DFT results

Within PBEsol on r2SCAN geometries, Bi substituting for W in amorphous W50Si20N30 (averaged over sites) (remark: not checked against measurements; a learned potential made the glass; some hops differ from the host atom's; only 1 site gave a value; sites were chosen for an easy hop of the host's atom) is found to have a vacancy binding energy, E_b, with a neighbouring W vacancy (positive if attractive) of 1.85 eV. Sb substituting for W in amorphous W2N (averaged over sites) was studied in r2SCAN (remark: not checked against measurements; a learned potential made the glass; only 2 sites gave a value; sites were chosen for an easy hop of the host's atom), where its vacancy binding energy, E_b, with a neighbouring W vacancy (positive if attractive) equals 0.52 eV.